First-principles data

Q: What does HSE06 give for a germanium disulfide(0001) slab (P3221, No. 154) (9.2 Å film)?
A: The ionization potential is 7.25 eV.

Q: What does HSE06@PBE give for an Ag1 Al1 Li2 N2(100) slab (Pmn21, No. 31) (6.4 Å film) (remark: doubtful: the cells may differ in a second way, such as a distortion that only some of them made, so their differences needn't come from the stated change)?
A: The ionization potential is 3.85 eV.

Q: What does r2SCAN give for a two-dimensional crystal of lead(II) oxide (P4/nmm, No. 129) (4 layers)?
A: The ionization potential is 4.29 eV.

Q: What does HSE06@PBE give for the (11-20) surface of Al2PAs (R3m) (5.9 Å film)?
A: The ionization potential is 5.87 eV.

Measurements on AgCl (Fm-3m) find an ionisation energy of 6 eV (photoemission threshold).
Task: estimate the PBEsol result for the (10-10) surface of AgCl (P63mc) (7.3 Å film).
Answer: ionization potential 6.16 eV

Q: What does r2SCAN give for a C1 Ge1 Si2(100) slab (Pmn21, No. 31) (11.7 Å film)?
A: The ionization potential is 4.90 eV.

Task: estimate the HSE06 result for a two-dimensional crystal of Al4 O1 S1 Se1 Te1 (remark: doubtful).
Answer: ionization potential 5.09 eV

Measurements on ZnO (P63mc) find an ionisation energy of 7.82 eV (photoemission threshold).
Task: estimate the PBE+D4 result for a zinc blende ZnO(110) slab (11.5 Å film).
Answer: ionization potential 6.01 eV

Task: estimate the PW91 result for a Li2 Nb1 O6 Sb1(010) slab (Amm2, No. 38) (13.3 Å film).
Answer: ionization potential 7.58 eV

Task: estimate the TPSS result for a (010)-oriented surface of karrooite (magnesium dititanate) (9.8 Å film).
Answer: ionization potential 7.63 eV

Q: What does PBE0@PBE give for a two-dimensional crystal of Ge1 S4 Sn1 (P2/m, No. 10) (2 layers)?
A: The ionization potential is 7.40 eV.

Task: estimate the PBE result for a lanthanum copper oxyselenide(100) slab (P4/nmm, No. 129) (4.0 Å film).
Answer: ionization potential 3.97 eV

Q: What does PBE+D3(BJ) give for a two-dimensional crystal of Bi1 Sb1 Se1 Te2 (C2/m, No. 12) (2 layers)?
A: The ionization potential is 4.92 eV.

Q: What does PBEsol give for a Ge1 O4 Si1(010) slab (Cmmm, No. 65) (15.3 Å film)?
A: The ionization potential is 7.71 eV.

Q: What does PBEsol give for a Cd1 S1 Se1 Zn1(11-20) slab (P3m1, No. 156) (4.1 Å film)?
A: The ionization potential is 6.15 eV.

Task: estimate the PBEsol result for a neutral Sn vacancy (site 2 of 2) in a sheet of O4 Pb1 Sn3 (32-atom cell) (remark: doubtful).
Answer: ionization potential 5.29 eV